DFT-PBEsol predicts that Hf<sub>5</sub>CuSn<sub>3</sub> in P6<sub>3</sub>/mcm (-1.2% [0001] uniaxial strain) has a mean lateral strain ε<sub>lat</sub> of 0.242 %.

r2SCAN+rVV10 predicts that TaMoPt<sub>2</sub>Se<sub>8</sub> in P-6m2 (+1.6% [1-100] uniaxial strain) has a mean lateral strain ε<sub>lat</sub> of -0.408 %.

PBE+D3(BJ) predicts that WVS4 in No. 187 (-1% uniaxial strain along [1-100]) has a mean lateral strain ε<sub>lat</sub> of 0.170 %.

DFT-PBEsol predicts that ordered Al<sub>0.5</sub>Ga<sub>0.5</sub>N in P4/mmm (+0.5% [110] uniaxial strain) has a mean lateral strain ε<sub>lat</sub> of -0.151 %.

DFT (LDA) gives AuCu<sub>2</sub> in P-3m1 (-3% [0001] uniaxial strain) a mean lateral strain ε<sub>lat</sub> of 1.045 %.

DFT-PBEsol gives ilmenite-type MnGeO<sub>3</sub> (-1% [0001] uniaxial strain) a mean lateral strain ε<sub>lat</sub> of 0.257 %.

DFT-PBEsol predicts that FeSb<sub>2</sub> in I4/mcm (-0.5% [001] uniaxial strain) has a mean lateral strain ε<sub>lat</sub> of 0.134 %.

DFT-PBEsol gives ordered PbTe<sub>0.5</sub>S<sub>0.5</sub> in R-3m (-1% [11-20] uniaxial strain) a mean lateral strain ε<sub>lat</sub> of 0.334 %.

DFT-PBE predicts that CoZrP<sub>2</sub> in P4/nmm (+3% [001] uniaxial strain) has a mean lateral strain ε<sub>lat</sub> of -0.760 %.

DFT-PBEsol predicts that HgZnTe2 in P3m1 (+1% uniaxial strain along [0001]) has a mean lateral strain ε<sub>lat</sub> of -0.272 %.

DFT-r2SCAN gives MgCd2ZnS4 in P3m1 (-1% uniaxial strain along [1-100]) a mean lateral strain ε<sub>lat</sub> of 0.346 %.

DFT-PBEsol gives VO<sub>2</sub>(R) (-0.5% [001] uniaxial strain) a mean lateral strain ε<sub>lat</sub> of 0.132 %.